Simulation summary

compound & space group & functional & theoretical E$_g$^dir [eV] \\
\hline
Br$_6$CsHgIn & No. 149 & DFT-r2SCAN & 2.753 \\